MoS2 monolayer after addition of O at an areal density of 5.7 per square nanometre, recoil ejection of SO3 from the surface, kick along the outward normal to the group SO3 as a whole with ligands that it shared with its neighbours, which has 1 S-Mo, 1 S-O and 1 O-Mo bonds to the surface and whose S lies 1.18 Å below the highest atom, 1.40 nm² cell at 0 K | r²SCAN | initial length of the S–Mo bond to the surface: 2.77 Å | initial length of the S–O bond to the surface: 1.56 Å | initial length of the O–Mo bond to the surface: 2.03 Å | average length of the S-O bonds within the group before the kick: 1.47 Å | net Bader (AIM) charge on the group in the pre-recoil state: 0.03 e | pre-kick Bader charge of the kicked S: 3.91 e
amorphous TiO2, reaction Ti-O + CH3OH → Ti-OCH3 + H-O of one molecule with one Ti-O bond, at one 1.95 Å bond picked as typical, with the attacked Ti bonded to 6 O, and the leaving O to 3 Ti at angles of 107° and 135° to the bond, before the molecule comes | r2SCAN+rVV10 (remark: a learned potential made the glass) | partial charge of the attacked titanium from Bader analysis: 2.33 e | QTAIM charge of the leaving O atom: -1.19 e
GeSe (amorphous), one Ar atom, deepest energy well in a single cell, centered 3.42 Å from the closest atom of the undisturbed matrix, with a closest contact of 3.55 Å between Ar and Se | r2SCAN on r2SCAN+rVV10 geometries (remark: not checked against measurements; a learned potential made the glass) | E(host + dissolved gas) − E(host) − E(free gas): -0.03 eV
W(NtBu)2(NMe2)2 adsorbed on Si(111), with one Cl on each top Si atom, molecularly adsorbed at 0.65 per nm² | r2SCAN+rVV10 (remark: not checked against measurements; the gap nearly closes, so it's sensitive to the cell and method) | adsorption energy (negative if bound): -0.65 eV
α-cristobalite SiO2(101) with 4.9 single silanols per nm², band of the Si-O stretch of OH bonded to Si (mixed with the bend of OH bonded to Si; motion of the slab's own bonds; 6 modes per cell) at the reacting site before the step O-SiMe3* + Si2Cl6 → O-Si(SiCl3)Cl2* + SiMe3Cl (earlier: SiMe3(NMe2) binds at O-H and loses NMe2 as HNMe2; SiCl3 = trichlorosilyl), 1.6 nm² cell | r2SCAN+rVV10 | average bond length for the stretching mode: 1.630 Å | k∥ (Cartesian, interatomic, along the bond): 26.2 eV/Å² | assigned motion's contribution to the vibrational band: 56 %
non-crystalline Ga-Zn oxide of metal composition Ga:Zn = 1:1, Zn atom (bonded to 4 O; 3.85 Å from the defect) at interstitial H (charge +1; as a hydroxyl; nearest metals Ga at 2.4 Å, Zn at 2.5 Å, Ga at 2.6 Å, Zn at 3.1 Å and Zn at 3.1 Å) | LAK on r2SCAN geometries (remark: such values missed their lab check; a learned potential made the glass; includes a lasting rearrangement of the glass) | ⁶⁷Zn NQCC (C_Q): -31.3 MHz
a-In2O3, O atom (bonded to 3 In; to 4 In without the defect; 1.44 Å from the defect) at interstitial H (charge -1; as a hydroxyl; nearest metals In at 2.5 Å, In at 2.7 Å, In at 2.8 Å, In at 2.9 Å and In at 2.9 Å) | r²SCAN (remark: such values missed their lab check; a learned potential made the glass; it may ionize in a larger cell; metals trap two of the electrons, and in HSE06 such forms are almost never as stable as charge +1; includes a lasting rearrangement of the glass) | ¹⁷O NMR quadrupolar coupling parameter C_Q: 3.15 MHz | asymmetry ηQ of the quadrupole coupling tensor: 0.54
interstitial Zr in amorphous Si3N4, EF − E_VBM = Eg/2 | PBEsol on r2SCAN geometries (remark: not checked against measurements; a learned potential made the glass; no lower charge was tried; the guest binds to a flaw of the glass in some cells) | ground-state charge state: 0.00 e
amorphous mixed oxide of indium, gallium and zinc in the atomic proportions 3:1:1, Ga atom (bonded to 5 O; to 6 O without the defect; 2.21 Å from the defect) at an O vacancy holding one H (charge +1; as H on metal; the missing O was bonded to 1 In and 2 Ga; nearest metals Ga at 1.9 Å, Ga at 2.2 Å, In at 2.8 Å, In at 3.4 Å and In at 3.5 Å) | HSE06 on r2SCAN geometries (remark: such values missed their lab check; a learned potential made the glass) | ⁷¹Ga C_Q: 21.5 MHz
amorphous In3GaZn2O8 with an amorphous HfO2 overlayer, O atom (bonded to 1 Ga at 1.97 Å and 2 Hf at 2.09 to 2.16 Å; 2.5 Å from the defect's centre; 0.6 Å into the amorphous HfO2 from the interface) at an O vacancy (charge 0; 0.5 Å into the amorphous In3GaZn2O8 from the interface) in a stack | HSE (remark: one small model of the interface) | ground-state IAO charge of O: -0.80 e
bare monoclinic ZrO2(001), etch step CCl4(g) → CCl3 (near the surface, with no covalent bond to it) + Cl (on 2 Zr), where the CCl3 is held as a cation (CCl4 breaking its C-Cl bond), 1.07 nm² cell | HSE06-D3(BJ)//r2SCAN+rVV10 (remark: not checked against measurements; the saddle may be that of another motion; the surface is metastable, as it has a lower form) | barrier height measured from the adsorbed state: 0.93 eV | energy of the transition state relative to the isolated reactants: 0.26 eV | reverse activation barrier, Ea,rev: 0.15 eV | max_(i<j) (Ej − Ei) along the reaction path: 0.93 eV
OH-terminated amorphous InGaZnO4 (6.9 OH nm⁻²), band of the O-H stretch of hydrogen-bonded OH bonded to Ga and In (the lower in wavenumber of 2 such; one mode per cell) at the reacting site after the step O-H* + WF6 → O-WF5* + HF, cell covering 1.2 square nanometres | rev-vdW-DF2 (remark: one small patch, and a learned potential made the glass; the product may have lower forms) | average bond length for the stretching mode: 1.002 Å
second intermediate in the aqueous oxidation of the Ge-Si bond of GeH(OH)2-SiH3 (a cluster model of SiGe) by H2O2 with HF, 3 further explicit waters, etchant at 1 mol/L, its parts already together, multistep oxidation; at this point: with the bond broken and nothing in its place | ωB97M-V/SMD//B3LYP-D4 | partial charge on the central Ge from IAO population analysis: 0.47 e | IAO partial charge of the leaving silicon atom: 1.07 e
surface step Al(CH3)2Cl(ads) → Al(CH3)Cl(ads) + CH3(ads) on Al/Co-terminated CoAl(110) with a preadsorbed CO coverage of 6.6 nm⁻², 0.91 nm² of surface per periodic cell | harmonic transition-state theory on RPBE//rev-vdW-DF2 (remark: the saddle has no imaginary mode on a rigid slab; the layer rearranges into a higher form than its reference, and a lower one may exist; may be too fast, as any rise to the separated fragments isn't counted; the reactant is unbound in this method, so this means little) | log10 k_fwd (s⁻¹) at 200 °C: 1.9 | log10 k_fwd (s⁻¹) at 300 °C: 3.6 | log10 k_fwd (s⁻¹) at 400 °C: 4.7
near-interfacial V_O in a stack of nitrided SiO2 on the polar basal planes of 4H-SiC, 2.0 Å into the amorphous SiO2 from interface 1, the Si face, (0001), of 4H-SiC against nitrided SiO2, at a site bonded to 2 Si, Fermi level at the VBM of 4H-SiC, against O2 molecules | HSE (remark: one site in one model; the carrier is trapped on other atoms nearby; its rebonding leaves an atom further out short of a bond; not checked against measurements) | formation energy, charge state +1: 3.46 eV
freestanding HfO2 membrane with (011) faces and 8 cation layers, derived from the polar oIII polymorph (Pca2_1), polar axis along c, 3 HF adsorbed on each surface per 37 Å² cell | one-shot HSE06 on r2SCAN+rVV10 orbitals and geometries (remark: not checked against measurements; the bare film is only metastable; sensitive to the arrangement of H) | ΔIP vs. bare film (bulk VBM reference, mean of both surfaces): 1.33 eV
surface reaction SiH2Cl2(ads) → SiHCl2(ads) + H(ads) on Co/Si-terminated CoSi(100) initially covered with CH2CHCH2 at 3.4 per nm², 1.17 nm² of surface per periodic cell | rev-vdW-DF2 (remark: not checked against measurements; the layer rearranges into a higher form than its reference, and a lower one may exist; an adsorbed state may be short-lived; it may split as it lands) | ΔrE for separately adsorbed species: -0.07 eV
bare Cu(100), Si atom (in H8NSi3; bonded to 2 H and N, and to 4 Cu of the surface) of reacted trisilylamine (split into H8NSi3 (on Cu) and H (on Cu)), coverage 0.99 per nm² | PBEsol ΔSCF on r2SCAN+rVV10 geometries (remark: its lab check passed, but had no case like this; other products may be lower) | binding energy of the Si 2p3/2 photoemission line (zero at the Fermi level, calibrated using one measured line): 100.41 eV
a-Ga2O3, Ga atom (bonded to 5 O; 3.57 Å from the defect) at an O vacancy holding one H (charge +1; as H on metal; the missing O was bonded to 3 Ga; nearest metals Ga at 1.6 Å, Ga at 2.8 Å, Ga at 3.0 Å, Ga at 3.1 Å and Ga at 3.3 Å) | HSE06 on r2SCAN geometries (remark: such values missed their lab check; a learned potential made the glass) | ⁷¹Ga C_Q: 11.1 MHz
hexagonal GaN, Pt_Ga center, defect charge -1, spin moment 2 μB, concentration 1·10²⁰ cm⁻³, neglecting scattering by free electrons and holes | HSE06 (partly with r2SCAN force constants) + T-matrix and Boltzmann transport (remark: the same calculation in r2SCAN missed its lab check on dopants that give free carriers; the defect's scattering is probably a little low; leaves out scattering by the defect's spin or reorientation) | κL (⊥ c, 300 K): 63.2 W m⁻¹ K⁻¹ | c-axis lattice thermal conductivity κL at room temperature: 63.1 W m⁻¹ K⁻¹
non-crystalline In-Zn oxide of metal composition In:Zn = 5:1, O atom (bonded to 4 In; 2.92 Å from the defect) at an O vacancy holding one H (charge +1; as H on metal; the missing O was bonded to 3 In; nearest metals In at 2.1 Å, In at 2.3 Å, In at 2.4 Å, Zn at 3.1 Å and In at 3.8 Å) | r²SCAN (remark: not checked against measurements; a learned potential made the glass; without the cell's charged background, about 0.2 eV higher per unit of positive charge; with the core hole its sign may differ) | O 1s BE shift (initial state only) vs. mean O BE of the defect-free film: 0.18 eV | change in the atom's initial-state O 1s binding energy on introducing the defect: 0.02 eV
amorphous Ga-Zn oxide (Ga:Zn = 5:1), Ga atom (bonded to 5 O; 3.88 Å from the defect) at an O vacancy (charge +2; the missing O was bonded to 3 Ga; nearest metals Ga at 1.8 Å, Ga at 2.0 Å, Ga at 2.4 Å, Ga at 3.2 Å and Ga at 3.2 Å) | r²SCAN (remark: such values missed their lab check; a learned potential made the glass) | ⁷¹Ga C_Q: -10.6 MHz | asymmetry ηQ of the quadrupole coupling tensor: 0.71
gas-phase proton-transfer reaction WO(NH2)3F + NH3 → WO(NH2)4 + HF | CCSD(T)//ωB97X-D3(BJ) (remark: the same calculation in ωB97M-V missed its lab check on transition metals' reaction enthalpies) | ΔH_rxn at 298 K: 108.9 kJ mol⁻¹
charge-compensated Eu-doped tetragonal Hf0.5Zr0.5O2 (P42/nmc) with Eu on 12.5% of cation sites and vacancies on 3.12% of O sites, σ = 0, single SQS configuration, Hf14Zr14Eu4O62 | HSE06 on r2SCAN+rVV10 geometries (remark: the same calculation in r2SCAN+rVV10 missed its lab check; the tetragonal cell is distorted, and is tetragonal only on average; nearer to cubic than to tetragonal) | relative energy with respect to the ferroelectric Pca2_1 phase: -19.6 meV per formula unit